According to PBEsol, the (010) SrCa3O4 surface (C2/m) (6.9 Å thick film) has an electron affinity of 1.37 eV.
At the HSE06 level, the (10-10) surface of 4H-SiC (P63mc) (10.7 Å film, hydrogen-capped) shows an electron affinity of 2.05 eV.
According to r²SCAN+rVV10, the (010) surface of InGaAlP3 (Imm2) (5.9 Å film) has an electron affinity of 4.95 eV.
At the PBE level, the (10-10) w-boron nitride surface (11.0 Å thick film) shows an electron affinity of 2.68 eV. As measured, BN (cubic, F-43m) has an electron affinity of -0.3 eV.
At the LDA level, the (010) MgZnO2 surface (Cm) (8.2 Å thick film) shows an electron affinity of 3.97 eV.
At the PBE+D3(BJ) level, a 2D sheet of Zr2TiS3Se3 (R3) (2 ML) shows an electron affinity of 5.39 eV.
At the r²SCAN level, the (010) monoclinic yttrium niobate surface (5.5 Å thick film) shows an electron affinity of 2.84 eV.
According to HSE06@PBE, the (010) surface of Ga3InN4 (Cm) (8.3 Å film) has an electron affinity of 4.29 eV.
At the r²SCAN level, a (111) slab of magnesium phosphide (Mg3P2) (Pn-3m) (6.9 Å thick film) shows an electron affinity of 2.42 eV.
According to LDA, a 2D sheet of 4H-tin disulfide (2 ML) has an electron affinity of 5.61 eV. When SnS2 (P-3m1) is measured, the electron affinity is 4.16 eV (single crystal, 300 K, slight surface contamination, possible band bending, XPS and IPES).
At the PBEsol level, the (010) surface of Ge2STe (Cm) (13.9 Å film) shows an electron affinity of 4.13 eV.
At the r²SCAN+rVV10 level, a 2D sheet of MoSSe (C2/m) (thickness 1 layer) shows an electron affinity of 3.99 eV.
At the PBE0@PBE level, a 2D sheet of SnPtS2Se2 (P2/m) (2 ML) shows an electron affinity of 4.29 eV.
At the PBE+D3(BJ) level, the (11-20) surface of Si3C (P3m1) (6.8 Å film) shows an electron affinity of 4.65 eV.
At the PBE0@PBE level, the (110) cubic aluminum nitride surface (F-43m) (14.0 Å thick film) shows an electron affinity of 2.33 eV. When AlN (wurtzite, P63mc) is measured, the electron affinity is 1.9 eV (298 K).
According to PBEsol, the (11-20) YScAlN3 surface (P3m1) (4.8 Å thick film) has an electron affinity of 2.86 eV.